Calculations on Li4Mg3Cd (R-3m) with r²SCAN yield a density of states within about 0.4 eV of the Fermi level of 0.351 states/eV per atom.

Calculations on a neutral N vacancy (next to 2 Ge and 1 Si) in Ge3Si3N8 (P-6) (28-atom cell, from the pure elements) with GGA-PBE (remark: doubtful: it includes the strain energy of another functional's geometry) yield a formation energy of 3.15 eV.